When orthorhombic GeGa$_2$O$_4$ (Ama2) is calculated with MACE-MPA-0 (machine-learned potential), the average volume per atom is 15.5 A^3/atom.
We ran PBEsol on monoclinic K$_2$HgCl$_4$ (C2/m) and found that its G$_{Hill}$ is 8.36 GPa, its Young's modulus (Voigt–Reuss–Hill average) is 21.90 GPa, its Hill-averaged Poisson ratio is 0.310, its polycrystalline longitudinal sound velocity is 2.944 km/s, its transverse wave speed c$_T$ in a polycrystalline solid is 1.545 km/s and its Debye characteristic temperature from elastic data is 168.4 K.